## the gas-phase silylation Ir(acac)(CO)2 + Si2Cl6 → Ir(SiCl3)(CO)2 + SiCl3OC(CH3)(CHC(CH3)(O)), acac: acetylacetonate
transition-state theory with Eckart tunneling on r2SCAN-D4//ωB97X-D3(BJ) results
remark: not checked against measurements; part of the path wasn't followed, so the barrier may be higher; the pair may be trapped as a complex
log10 of the high-pressure-limit rate constant (cm³ molecule⁻¹ s⁻¹) at 100 °C: -36.3
log10 of the high-pressure-limit rate constant (cm³ molecule⁻¹ s⁻¹) at 200 °C: -32.0
log10 of the high-pressure-limit rate constant (cm³ molecule⁻¹ s⁻¹) at 300 °C: -29.1
log10 of the high-pressure-limit rate constant (cm³ molecule⁻¹ s⁻¹) at 400 °C: -27.1

## clean GaAs(110) surface, etch step *Ga + *AsH2 + HCl(g) → *Ga-Cl + AsH3(g) (HCl turning AsH2 into AsH3; once the site has reacted with 2 HCl), 1.35 nm² cell
r2SCAN+rVV10 results
ZPE(TS) − ZPE(adsorbed reactant): -0.07 eV
ΔZPE (separated reactants → TS): -0.05 eV
ΔZPE for reactant adsorption: 0.03 eV
ZPE contribution to the overall reaction energy (reactants and products both separated): 0.00 eV

## amorphous oxide of Ga and Zn in the atomic ratio 1:5, O atom (neighbours Ga at 1.84 Å (which has 4 O), Zn at 1.93 Å (4 O), Zn at 2.03 Å (5 O), Zn at 2.04 Å (4 O); 3.05 Å from the defect) at interstitial H (charge -1; as H on metal; nearest metals Zn at 1.7 Å, Zn at 1.8 Å, Zn at 2.9 Å, Zn at 3.0 Å and Ga at 3.1 Å)
LAK ΔSCF on r2SCAN geometries results
remark: not checked against measurements; a learned potential made the glass; usually not the lowest form at this charge; without the cell's charged background, about 0.2 eV higher per unit of positive charge
XPS chemical shift ΔE$_{b}$ of the O 1s level relative to its mean in the defect-free film: 0.14 eV

## beta-Ga2O3 [C2/m], Cd on Ga's site, octahedral Ga site, charge -1, no free-carrier scattering, 1e20 defects/cm³
r2SCAN + T-matrix and Boltzmann transport results
remark: this method missed its lab check on dopants that give free carriers; the defect's scattering is probably a little low
average inverse phonon lifetime due to defects at 1.5 THz: 2.1 ns⁻¹
average inverse phonon lifetime due to defects at 2 THz: 18 ns⁻¹
average inverse phonon lifetime due to defects at 3 THz: 70 ns⁻¹
average inverse phonon lifetime due to defects at 4 THz: 74 ns⁻¹
average inverse phonon lifetime due to defects at 6 THz: 63 ns⁻¹

## reactant complex of the gas-phase reaction MoO2(acac)2 + C6H5OH → MoO2(OC6H5)(acac) + Hacac, singlet; second reactant: a molecular model of a phenolic hydroxyl; surface modeled: an oxidised carbon mask, or a resist; Hacac: acetylacetone (enol), acac: acetylacetonate
PW6B95-D3(BJ)//ωB97X-D3(BJ) results
remark: not checked against measurements
ΔH_298 with respect to the isolated reactants: -51.3 kJ mol⁻¹

## RuTi [Pm$\bar{3}$m], C at a vacancy trap on the Ru sublattice, C next to 1 Ru and 4 Ti, including the vacancy's formation, C taken from CH4 with release of H2, removed Ru referred to the pure element
RPBE on rescaled r2SCAN geometries results
remark: not checked against measurements
E$_{sol}$ (no ZPE): 4.34 eV
ΔE$_{sol}$ (with r2SCAN ZPE correction): 3.80 eV

## OH-terminated α-cristobalite SiO$_{2}$(101) with 4.9 single Si-OH groups per nm², band of the C-C stretch of CH bonded to two C and Ru (mixed with the bend of CH bonded to two C and Ru; the lower in wavenumber of 2 such; 2 modes per cell) at the reacting site before the step O-Ru(EtCp)* + N2H4 → O-Ru(NHNH2)* + EtCpH (earlier: Ru(EtCp)(dmpd) binds at O-H and loses dmpd as Hdmpd; dmpd = 2,4-dimethylpentadienyl), 1.6 nm² cell
rev-vdW-DF2 results
remark: not checked against measurements
out-of-plane IR intensity per cell: 0.7 km/mol

## amorphous InGaZnO$_{4}$ surface model (OH coverage = 6.9 nm⁻²), band of the bend of OH bonded to In and Zn (the higher in wavenumber of 2 such; one mode per cell) at the reacting site after the step O-H* + O-SiH2(NHtBu)* → (O)2SiH2* + tBuNH2 (earlier: SiH2(NHtBu)2 binds at O-H and loses NHtBu as tBuNH2), 1.2 nm² cell
rev-vdW-DF2 results
remark: such values missed their lab check in r2SCAN+rVV10; one small patch, and a learned potential made the glass; the product may have lower forms
harmonic frequency: 857 cm-1

## bare In$_{0.5}$Ga$_{0.5}$As(110) following chlorine adsorption, 5.5 × 10¹⁴ cm⁻² Cl added, 1.46 nm² cell
r2SCAN+rVV10 results
remark: a rebuilt layer, which a real surface needn't reach; the alloy is an ordered stand-in
broken backbonds per supercell: 8

## O$_{3}$ on Rh(111) with 9.9 preadsorbed CO per nm², 1.01 nm² cell
optB88-vdW//rev-vdW-DF2 results
remark: the same calculation in rev-vdW-DF2 missed its lab check on clean surfaces; it may split as it lands
surface binding energy of the adsorbate, E$_{b}$ (negative if bound): -2.21 eV

## cerium-doped HfO$_{2}$, orthorhombic, space group Pbcn (No. 60), 12.5% cation-site doping, clamped to the polar phase's (111) plane at +2% biaxial strain, in its own lowest orientation, one quasi-random Hf28Ce4O64 cell
DFT (PBEsol) results
remark: not checked against measurements
smallest pseudocubic lattice constant: 5.058 angstrom
length of the middle pseudocubic axis: 5.234 angstrom
long-axis lattice parameter of the pseudocubic cell: 5.525 angstrom

## initially bare monoclinic HfO2(-111), then modified (O replaced by 2 Cl: 0.8 per nm²), recoil ejection of HfCl2 from the surface, kick along the outward normal to the group HfCl2 as a whole with ligands that it shared with its neighbours, which has 5 Hf-O and 3 Cl-Hf bonds to the surface and whose Hf lies 1.77 Å below the highest atom, 1.31 nm² cell at 0 K, one trajectory after a recoil of 17.1 eV
r2SCAN molecular dynamics results
remark: may be off, as the trajectory didn't conserve energy well
PE gain (t = 15.32 fs): 2.07 eV
PE gain (t = 31.73 fs): 4.71 eV
PE gain (t = 49.63 fs): 6.31 eV
PE gain (t = 70.63 fs): 7.89 eV
PE gain (t = 94.74 fs): 8.91 eV
PE gain (t = 125.02 fs): 11.28 eV

## the gas-phase dissociation YCl2(NMe2)⁻ → YCl(NMe2)⁻ + Cl
ωB97M-V//ωB97X-D3(BJ) results
remark: not checked against measurements
ΔE$_{diss}$(0 K): 5.33 eV

## acetic acid attack in water that cleaves the Mo–O bond of a MoO$_{2}$(OH)-OMoO$_{2}$OH cluster used to model MoO$_{3}$, 3 further explicit waters, etchant at 1 mol/L, a path on which the metal first binds the new group
PBE0-D3(BJ)/SMD//B3LYP-D4 results
remark: this method missed its lab check; includes the metal's uptake of water; the metal may hold too few waters; forms with a further bridge, which can be much lower, were left out
complexation free energy at 25 °C (reactant complex minus separated reactants): 0.2 kJ mol⁻¹
free energy of the second transition state (formation of the Mo–O bond) relative to the isolated reactants at 25 °C: 31.8 kJ mol⁻¹
Gibbs free energy of the second intermediate (bond intact, new non-water ligand on the metal) relative to the separated reactants at 25 °C: 12.6 kJ mol⁻¹

## interface model of monoclinic HfO$_{2}$(001) on a-SiO$_{2}$, Hf atom (bonded to 6 O at 1.97 to 2.19 Å; 2.7 Å from the defect's centre; 1.7 Å into the monoclinic HfO2 from the interface) at interstitial H (charge +1; 0.2 Å into the monoclinic HfO2 from the interface) in a stack
HSE06 ΔSCF results
remark: atoms' shifts narrowly missed their lab check; one small model of the interface; the frozen core made Hf's shifts 21% too large in test molecules
Hf 4f binding energy shift with respect to the average peak position within the monoclinic HfO$_{2}$ without the defect: 0.47 eV

## rutile GeO2, substitutional erbium on the germanium site
r2SCAN meta-GGA results
Q$_{Bader}$(Er), q = -1: 2.21 e